Calculated properties

optB88-vdW//r2SCAN+rVV10 predicts that MoO2Cl2 adsorbed on a full inhibitor layer of aniline (bound by aniline → C6H6N* + ½ H2; 2.0 per nm²) on clean Co(0001) (1.47 nm² periodic slab model) (remark: not checked against measurements; the inhibitors move aside, over an unknown barrier) has a molecular ΔE_ads (negative for binding) of -1.36 eV. hybrid DFT (HSE06) gives Zr on Si's site next to interstitial O in alpha-quartz SiO2 [P3221] (charge +2, spin 1, about C1 symmetry, nucleus: O with 2 Si at 1.61 to 1.62 Å, 2.57 Å from the atom with the most spin) a principal component of A(¹⁷O) with the smallest absolute value of -0.02 MHz, an oxygen-17 hyperfine interaction tensor eigenvalue with the middle absolute value of 0.02 MHz, a ¹⁷O HFC principal value Aii (greatest in magnitude) of -4.17 MHz and a core spin-polarisation contribution to A_iso(¹⁷O) of 0.81 MHz. PBEsol on r2SCAN+rVV10 geometries gives rock-salt MgO ((111) film at -2% biaxial strain, space group R-3m, pseudocubic axes a ≤ b ≤ c) (remark: this method missed its lab check) an ε∞ along a of 3.12, an ε∞ along b of 3.12 and a high-frequency dielectric constant along c of 3.12. r2SCAN+rVV10 gives tetragonal (P42/nmc) ZrO2 with Er on 6.25% of the cation sites and compensating vacancies on 1.56% of the O sites (clamped to the polar phase's (111) plane at +2% biaxial strain, in its own lowest orientation, one quasi-random Zr30Er2O63 cell) (remark: not checked against measurements; the tetragonal cell is distorted, and is tetragonal only on average) a minimum pseudocubic lattice parameter of 5.125 Å, a bpc (apc ≤ bpc ≤ cpc) of 5.139 Å and a longest pseudocubic lattice constant of 5.242 Å. harmonic transition-state theory on RPBE//rev-vdW-DF2 gives SiHBr(ads) → SiBr(ads) + H(ads) on the W(110) surface a log10(k1/s⁻¹), forward step, T = 200 °C of 13.0, a log10(k1/s⁻¹), forward step, T = 300 °C of 13.0, a log10(k1/s⁻¹), forward step, T = 400 °C of 13.0 and a log10 of the reverse rate coefficient in s⁻¹ per surface site at 300 °C, for unit coverages of the reacting species of 8.9. DD-PBE0 on HSE06 geometries predicts that niobium in an interstitial position in diamond cubic Si (charge +1, spin 1, about C3v symmetry, nucleus: Nb with 10 Si at 2.44 to 2.81 Å, part of the defect and with the most spin) (remark: transition-metal guests' couplings missed their lab check; sensitive to the k-mesh; the orbital term is left out, and may be large) has a dipolar ⁹³Nb hyperfine coupling T (A∥ = A_iso + 2T) of -15.7 MHz. HISS predicts that a vanadium dopant on an indium site in c-In₂O₃ (In sublattice position coordinated by 6 O atoms, mean separation 2.19 Å, total spin magnetization 1 μB (charge state +1), 2 μB (charge state 0)) (remark: the carrier changes its orbital on the way; such barriers missed their lab check, and real ones can be far lower) has a ΔEb for electron capture, q = +1 (classical, from potential energy curves along the configuration coordinate) of 0.01 eV and an electron capture barrier from Marcus theory (initial charge state +1) of 0.00 eV. BEEF-vdW on rescaled rev-vdW-DF2 geometries predicts that the (112) slab of tetragonal MoSi₂ with one P atom substituted at the Mo site 3.1 Å below its Si-terminated surface (remark: the same calculation in rev-vdW-DF2 missed its lab check on pure metals; metastable, as a structure with a displaced host atom lies lower) has a substitutional impurity formation energy (μ_P set by gaseous PH₃ minus 3/2 H₂, μ_Mo by bulk solid Mo) of 3.71 eV and an energy of the impurity at this site relative to the same kind of site 5.0 Å deep (negative means more stable here) of -0.75 eV. HSE06 on r2SCAN geometries gives a Ga atom (bonded to 5 O; 2.40 Å from the defect) at an O vacancy holding one H (charge +1; as H on metal; the missing O was bonded to 3 Ga; nearest metals Ga at 1.8 Å, Ga at 1.9 Å, Ga at 2.4 Å, Ga at 3.3 Å and Ga at 3.6 Å) in amorphous Ga2O3 (remark: such values missed their lab check; a learned potential made the glass) a ⁷¹Ga NMR quadrupolar coupling parameter C_Q of 7.2 MHz. DFT (r2SCAN) predicts that an O atom (bonded to 1 In and 2 Ga; 3.32 Å from the defect) at an O vacancy (charge +2; the missing O was bonded to 3 In and 1 Ga; nearest metals In at 2.4 Å, In at 2.6 Å, Ga at 2.7 Å, In at 3.0 Å and Zn at 3.6 Å) in amorphous InGaZnO4 of low density (4.75 g/cm³) (remark: such values missed their lab check; a learned potential made the glass; the structure isn't a minimum in HSE06; includes a lasting rearrangement of the glass) has a ¹⁷O NMR quadrupolar coupling parameter C_Q of 3.60 MHz and a η (EFG) of 0.73. PW6B95-D3(BJ)//ωB97X-D3(BJ) predicts that the gas-phase ligand exchange WCl6 + Al(CH3)3 → W(CH3)Cl5 + Al(CH3)2Cl (remark: not checked against measurements) has a ΔH‡ (298 K, singlet path, vs. separated reactants) of 44.9 kJ/mol. ωB97M-V//ωB97X-D3(BJ) gives the ionizing electron–CH₃CHFCH₃ collision producing CH₃CHF + CH₃⁺ + 2e in the gas phase (parent molecule: 2-fluoropropane) a 0 K thermochemical limit for the reaction of 13.63 eV. rev-vdW-DF2 predicts that TiF₄ adsorbate on a clean RuAl(110) substrate (molecularly adsorbed at 1.00 per nm²) has a shortest bond from adsorbate Ti to surface Ru of 2.38 Å. transition-state theory on rev-vdW-DF2//r2SCAN+rVV10 (no better than guessing on published processes) predicts that the initial uptake of (diisopropylamino)silane with no inhibitor on clean Ru(0001) compared with amorphous SiO₂ with an OH density of 4.1 nm⁻² (precursor pressure of 10 Pa) (remark: this method missed its lab check on sticking probabilities; first steps on ideal surfaces, not a film's selectivity; one patch of a glass that a learned potential made; the reference surface relaxed to a lower form; the slab has a lower form; this approach missed its lab check on selectivity; uptake on Ru(0001) may be too high) has a log10 of the Ru(0001)/SiO₂ uptake rate ratio at 150 °C of 0.1, a log10 of the Ru(0001)/SiO₂ uptake rate ratio at 250 °C of 1.0 and a log10 of the Ru(0001)/SiO₂ uptake rate ratio at 350 °C of 1.9. DFT (LDA) gives layered hexagonal (held flat) AlN with Mg on 2.08% of the cation sites and O on 2.08% of the anion sites (stress-free, one quasi-random Al47MgN47O cell) (remark: not checked against measurements) a ΔE vs. wurtzite (B4) of 170.4 meV per formula unit. DFT (r2SCAN) gives interstitial H near the Si₄O₅N₂/Si(001) interface (1.3 Å into the Si from interface 1, bonded to 1 Si at charge +1, bonded to 1 Si at charge -1, Fermi level at the VBM of Si, against H2 molecules) (remark: one site in one model; a lower state of another sort isn't counted; not checked against measurements) an E_form(q = 0) of 1.06 eV. hybrid DFT (HSE06) gives a stack of monoclinic HfO2(010) between Mo(110) electrodes (interface index 1) (remark: one small model of the interface; this method failed its lab check on electron barriers) a p-type Schottky barrier height (Fermi level to oxide VBM) of 4.20 eV. r2SCAN+rVV10 gives a rearranged form of fluorinated rutile TiO2(110), with terminal F and bridging F, after replacing 1.7 O per nm² by 2 F each (in-plane supercell area: 1.15 nm2) (remark: a rebuilt layer, which a real surface needn't reach; from a provisional projection; sensitive to the slab's thickness) a mean ICOHP of the intact back bonds to F, O before the modification (lifted surface Ti bonded to 2 F of the added atoms) of -3.51 eV and a mean ICOHP of the intact back bonds to F, O after the modification (lifted surface Ti bonded to 2 F of the added atoms) of -3.65 eV. HSE06 ΔSCF on r2SCAN geometries predicts that the complex formed by an arsenic dopant on a nitrogen site and a phosphorus dopant on a nitrogen site in α-GaN (charge 0, atom: P with 4 Ga at 2.19 to 2.21 Å, part of the defect) (remark: such values missed their lab check, which had only other elements) has a P 2p core-level shift with respect to P_Ga in the +2 charge state of -6.31 eV. scalar-relativistic CCSD(T) gives the H–Te pair (neutral atoms, isolated) (zero of energy at infinitely separated atoms, lowest electronic state obtained) (remark: not checked against measurements) an E_int at R = 1.2 Å of 0.739 eV, an E_int at R = 1.3 Å of -1.094 eV and an E_int at R = 1.4 Å of -2.159 eV. PBE0-D3(BJ) predicts that the gas-phase reaction W(CO)5(thf) → W(CO)5 + THF (thf: tetrahydrofuran) has a d(W-O) to the leaving ligand in the reactant of 2.266 Å, a total WMBO to the leaving ligand of 0.23, a relaxed bond force constant k_relaxed for the bond that dissociates of 111 N/m, a Bader charge of the leaving ligand in the reactant of 0.05 e and an electronic bond dissociation energy without fragment relaxation of 129 kJ/mol. ωB97X-D3(BJ) gives the gas-phase reaction HfCp2Cl2 + Si(NH2)4 → Hf(NHSi(NH2)3)CpCl2 + CpH (second reactant: a molecular model of an amino group; surface modeled: silicon nitride) (remark: the new group bends back onto the metal, which a surface may not allow) a ΔS_rxn at 298 K and 1 bar of 6.5 J/(mol K) and a reaction zero-point energy change ΔE_ZPE of -1.4 kJ/mol. ωB97X-D3(BJ) predicts that the reactant complex of the gas-phase ligand exchange Al(CH3)2Cl + AlI3 → Al(CH3)ClI + Al(CH3)I2 (singlet) has an Al–C distance (bond broken in the reaction) of 1.94 Å, a MBO(Al–C) for the bond broken during the reaction of 1.16, an Al–I distance (bond broken in the reaction) of 2.58 Å, a MBO(Al–I) for the bond broken during the reaction of 0.79, a distance between the Al and I atoms that become bonded in the reaction of 2.67 Å and a Mayer bond order (MBO) of the Al–I bond created during the reaction of 0.58. ωB97M(2) with measured sublimation enthalpies and rev-vdW-DF2's formation energy of the solid predicts that the reaction TiF₄(g) + 4 SiH₄(g) → TiSi₂(s) + 2 SiF₂(g) + 8 H₂(g), per TiF₄ consumed (remark: the same calculation in ωB97M-V missed its lab check) has an enthalpy change of the reaction at 298 K of 0.85 eV.